Calculated properties

[r2SCAN+rVV10] α-cristobalite SiO2(101) with 4.9 single silanols per nm², reaction O-SnCl3* + H2O → O-SnCl2(OH)* + HCl (co-reactant's ligand exchange; following O-H* + SnCl4 → O-SnCl3* + HCl; the grafted Sn is bonded to one O of the surface), 1.63 nm² cell (remark: charges from the smooth valence density): Bader atomic charge on the reacting Sn centre at the saddle point = 2.26 e, Bader atomic charge on the reacting Cl centre at the saddle point = -0.50 e
[r2SCAN+rVV10] hydroxylated cubic bixbyite In₂O₃(111) with 3.4 bridging OH groups per nm², reaction O-SnI3* + H2O → O-SnI2(OH)* + HI (co-reactant's ligand exchange; following O-H* + SnI4 → O-SnI3* + HI; the grafted Sn is bonded to one O and one OH of the surface), surface cell area 1.78 nm²: Bader net atomic charge on the reacting Sn atom, transition state = 2.03 e, Bader net atomic charge on the reacting I atom, transition state = 0.03 e, Bader net atomic charge on the reacting O atom, transition state = -1.20 e, Bader net atomic charge on the reacting H atom, transition state = -0.01 e
[r2SCAN+rVV10] hydroxylated rutile SnO2(110), with 4.7 terminal OH and 4.7 bridging OH per nm², reaction OH* + HCOOH → O2CH* + H2O (surface group's replacement), 1.29 nm² cell (remark: sensitive to the slab's thickness): Bader net atomic charge on the reacting Sn atom, transition state = 2.59 e, Bader net atomic charge on the reacting H atom, transition state = 0.64 e